Simulation summary

Within PBE, a germanium-on-aluminum substitution (site 2 of 2) in D022 NbAl3 in #139 (1 in every 27 substituted) (remark: doubtful: it includes the strain energy of another functional's geometry) is found to have an energy of substitution of 0.64 eV.
Within vdW-DF2, a germanium-on-arsenic substitution in chalcopyrite MgSiAs2 (1 in every 16 substituted) (remark: doubtful: it includes the strain energy of another functional's geometry) is found to have an energy of substitution of 1.33 eV.